DFT results

compound	space group	system	lab value	functional	remark	result
(11-20)-oriented KCdBiCl6 surface	No. 149	3.5 Å film	-	PBEsol	-	electron affinity 4.1 eV
Hf5Zr2C3N4	No. 8	-	-	optPBE-vdW	-	mean density of states in a window of roughly ±0.4 eV centred on E_F 0.246 states/eV per atom
Nb3Mo3CoAl	No. 146	neutral Co vacancy (V_{Co}), 32-atom cell	-	r2SCAN	-	avg. 1NN radial relaxation around the defect (+ outward, − inward) 0.018 Å; displacement d_max of the most displaced host atom 0.159 Å
CaAs	No. 189	-	-	HSE06	-	calculated direct gap E_g,dir 1.593 eV
K2NaNbSe4	I-42m	(100) surface, 12.0 Å film	-	HISS	-	electron affinity 3.7 eV
Cu2Ga4P2SeS3	No. 5	-	-	PET-OMAD-S (machine-learned potential)	-	volume 19 A^3/atom
IrCo5Ni	No. 107	-	-	r2SCAN	-	mean density of states in a window of roughly ±0.2 eV centred on E_F 0.868 states/eV per atom; spin polarization P close to the Fermi level -51.36 %; maximum spin magnetic moment on a single atom 2.002 Bohr magnetons
HfPt3Se6Te2	No. 156	neutral Pt vacancy (V_{Pt}) (site 3 of 3), 36-atom cell, from the pure elements	-	rVV10	-	defect formation energy 2.3 eV
AlB2-type chromium diboride	No. 191	-	a = 2.97, c = 3.074 Å (AlB2 type)	r2SCAN	-	unit cell dimension a 2.981 Å; cell length c 3.056 Å
TaSn3Te6Se2	No. 6	-	-	LDA	doubtful: it includes the strain energy of another functional's geometry	enthalpy of formation -0.2 eV/atom
MnZrS3	No. 11	-	-	r2SCAN	-	volume 19 A^3/atom
La6SnBi	No. 123	In incorporated on the Sn sublattice (In_{Sn}), 1 in 4	-	PBEsol	-	substitution energy 0.9 eV
(100)-oriented Ta8Ni surface	No. 139	9.5 Å film	-	SevenNet-l3i5 (machine-learned potential)	-	surface energy γ 2.3 J/m2
Ag6GeSO8	No. 141	-	-	r²SCAN+rVV10	-	enthalpy of formation -0.9 eV/atom
(10-10)-oriented Ti6SnSb2 surface	No. 189	18.6 Å film	-	HSE06	-	E_vac − E_F 3.8 eV
(001)-oriented NiBi2O6 surface	No. 136	4.9 Å film	-	PBEsol+SOC	-	surface energy γ 1.2 J/m2